Cs3PS4 (space group I-43m, No. 217) / r²SCAN+rVV10 / ΔH_f -1.15 eV/atom
SrTcSbF (space group P4/nmm, No. 129) / r2SCAN meta-GGA / ΔH_f -1.79 eV/atom
MnCrO4 (space group C2/m) / r²SCAN+rVV10 / ΔH_f -1.99 eV/atom
Cs3AuSe (space group Cmcm, No. 63) / DFT (PBE) / ΔH_f -0.73 eV/atom
RePd7 (space group Fm-3m) / r2SCAN meta-GGA / ΔH_f 0.11 eV/atom
Ba2Fe4Cr2O11 (space group R32, No. 155) / r²SCAN+U / ΔH_f -2.20 eV/atom
Na3NiH5 (space group P4/nmm, No. 129) / r2SCAN meta-GGA / ΔH_f -0.24 eV/atom
C3S2Cl4 (space group P21/m) / r²SCAN+D4 / ΔH_f -0.05 eV/atom
LaAu3S3 (space group P6322, No. 182), spin polarisation off / r²SCAN+D4 / ΔH_f -0.79 eV/atom
Rb2Hg3In (space group R-3m, No. 166) / r2SCAN meta-GGA / ΔH_f -0.22 eV/atom
CoBrF (space group I212121, No. 24) / r²SCAN+U / ΔH_f -1.40 eV/atom
PdClF (space group Pc, No. 7) / r²SCAN+rVV10 / ΔH_f -1.03 eV/atom
BaCa2Si3O9 (space group P-1, No. 2) / r2SCAN meta-GGA / ΔH_f -3.27 eV/atom
Hg3SnSe2F6 (space group P-3m1, No. 164) / r²SCAN+rVV10 / ΔH_f -1.69 eV/atom
KPbNbTcO6 (space group P4/nmm, No. 129) / r2SCAN meta-GGA / ΔH_f -2.15 eV/atom
SrCa2Tl (space group I-4, No. 82) / r²SCAN+rVV10 / ΔH_f -0.31 eV/atom
Sr4Cu2Fe2O9 (space group C2/m) / r²SCAN+rVV10 / ΔH_f -2.17 eV/atom
KRuF6 (space group R-3m) / r²SCAN+rVV10 / ΔH_f -2.40 eV/atom
RbTiF3 (space group Pm-3m, No. 221) / r2SCAN meta-GGA / ΔH_f -3.13 eV/atom
BiTe2 (space group C2/m, No. 12) / r²SCAN+rVV10 / ΔH_f -0.16 eV/atom
ordered W0.5Mo0.5O3 (space group P4mm, No. 99) / r2SCAN meta-GGA / ΔH_f -2.17 eV/atom
ZnIrF7 (space group P-1, No. 2) / r2SCAN meta-GGA / ΔH_f -1.93 eV/atom
CsMnFeTe3 (space group Pmm2, No. 25) / r2SCAN meta-GGA / ΔH_f -0.56 eV/atom
ScCuAl (space group Cmcm, No. 63) / DFT (PBE) / ΔH_f -0.44 eV/atom